DFT results

Within HSE06, YNiGe (P63/mmc) is found to have a mean atomic volume of 18.1 Å3/atom. Y<sub>2</sub>ScInN<sub>4</sub> (No. 25) was studied in MACE-MPA-0+D3(BJ) (machine-learned potential) (remark: without LO-TO splitting), where its maximum zone-center phonon frequency (no LO-TO splitting) equals 557 cm^-1. Within HSE06, Ti5VC6 (P-3m1) (remark: doubtful: it includes the strain energy of another functional's geometry) is found to have a heat of formation of -0.95 eV/atom. Within PBEsol, RhPd (P4/mmm) is found to have a basal-plane ρ<sub>e</sub>-ph at 300 K of 8.124 μΩ·cm, a c-axis ρ<sub>e</sub>-ph at 300 K of 7.597 μΩ·cm, a λ<sub>ep</sub> of 0.385 and a 300 K electron mean free path of 5.796 nm. FePt<sub>5</sub> (No. 65) was studied in PBEsol, where its aggregate compressional wave velocity V<sub>P</sub> equals 4.492 km/s, its v<sub>t</sub> (polycrystal) equals 2.207 km/s and its elastic-constant Debye temperature T<sub>D</sub> equals 302.1 K. Within M05, AtCl3 (Cmc21) is found to have a calculated band-gap energy of 3.29 eV. Hf<sub>2</sub>Ge<sub>2</sub>SeS (No. 99) was studied in r2SCAN, where its frequency of the lowest Γ-point optical mode (negative values denote imaginary frequencies) equals 87.52 cm^-1. Within HSE06, Zr2VAl3 (R-3m) (+2.4% uniaxial strain along [0001], other dimensions held) is found to have a frequency of the lowest Γ-point optical mode (negative values denote imaginary frequencies) of 135.1 cm^-1.